Pd2NCl [#115]
functional: PET-OMat-S (machine-learned potential)
E_form: 0.2 eV atom⁻¹

CrN [I4/mmm], -0.8% uniaxial strain along [110]
functional: DFT-PBE
magnetic moment: 0.0 μB per atom

Fe2Sr3O5Br2 [#139], +0.5% (001) biaxial strain
functional: PBE+D3(BJ)
remark: not the ground state
calculated E_gap: 0.0 eV

Pt2Sn2S4Te3Se, atomically thin sheet, uniaxial Δa/a0 = +4.5%, with a the shortest lattice vector
functional: DFT-PBEsol
lateral strain ε_lat (in-plane): -1.083 %

Se3Cl2 [P21/c], -1.2% uniaxial strain along [100]
functional: HSE06@PBE
calculated E_gap: 2.3 eV

Mn2Te3 [#167], +1.6% (0001) biaxial strain
functional: DFT-PBEsol
lattice constant a: 6.766 Å
crystallographic density Dx: 7.274 g/cm^3
average nearest-neighbor distance: 2.652 Å
minimum distance from Te to its nearest neighbors: 2.652 Å

LiBeP [P4/nmm]
functional: DFT-PBE
G_VRH: 43.15 GPa
modulus of elasticity (Hill average): 105.4 GPa
elastic stiffness coefficient c11: 174.6 GPa
elastic stiffness coefficient c12: 7.75 GPa
elastic stiffness coefficient c13: 23.80 GPa

SnHfSr2O6 [#127]
functional: DFT-PBEsol
energy relative to the I4/m ordering: 7.088 meV per atom
maximum phonon frequency at Γ (simulation cell): 811.5 cm^-1

Al2Sc2Y3N7 [#160]
functional: PET-OMat-S (machine-learned potential)
lowest ω_opt(Γ) (< 0 if imaginary): 73.93 cm^-1

TaCoAl2 [P4/mmm]
functional: DFT-PBEsol
remark: doubtful
magnetic moment: 0.1 μB per atom

NbTiO4 [#119]
functional: DFT-PBEsol
magnetic moment: 0.1 μB per atom

Zr3HfO8 [#65]
functional: hybrid DFT (HSE06)
calculated E_gap: 5.0 eV

MoSnSSe3 [#156]
functional: PBE+D3(BJ)
DOS within ~0.2 eV of EF: 0.343 states/eV per atom

HfZrTiSe6 [P3m1]
functional: DFT (r2SCAN)
crystallographic density Dx: 6.797 g/cm^3
average nearest-neighbor distance: 2.635 Å
lattice constant a: 4.937 Å
c lattice constant: 9.160 Å
mean first-shell distance at the Se site: 3.016 Å

InB3P4 [#215]
functional: GFN1-xTB (tight binding)
remark: without LO-TO splitting
top zone-centre optical mode: 620 cm^-1

ReMoSe4, atomically thin sheet, biaxial in-plane strain ε = +1.5%
functional: DFT-PBEsol
DOS within ~0.2 eV of EF: 0.478 states/eV per atom
energy relative to the unstrained structure: 4.747 meV per atom
average in-plane stress (tensile positive): 1.574 N/m